Computed values

| crystal | system | theory | remark | result |
|---|---|---|---|---|
| methylated a-SiO2 slab modeling SiOCH, bearing 2.8 Si-CH3 groups and 1.4 OH groups per nm² | reaction C-H* + RuO4 → C-(RuO4·H)* at a full inhibitor layer of HCOOH (bound by HCOOH + OH* → CHO2* + H2O; 1.4 per nm²), 1.45 nm² surface unit cell, gas-phase pressure of 10 Pa | transition-state theory on optB88-vdW//r2SCAN+rVV10 | not checked against measurements; one patch of a glass that a learned potential made; the slab may have a lower form; with estimated vibrations | log10 of the rate constant from the adsorbed state in s⁻¹ at 250 °C -0.3 |
| amorphous Al2O3 film surface with an areal OH density of 7.2/nm² | reaction MoF6 → MoF5* + F* at a full inhibitor layer of acetic acid (bound by AcOH + OH* → C2H3O2* + H2O; 5.4 per nm²), less one molecule per cell,, 1.11 nm² surface unit cell, gas-phase pressure of 10 Pa | transition-state theory on optB88-vdW//r2SCAN+rVV10 | not checked against measurements; one patch of a glass that a learned potential made; the reference layer relaxed to a lower form; the slab has a lower form; with estimated vibrations | log10 of the rate constant from the adsorbed state in s⁻¹ at 400 °C -2.0 |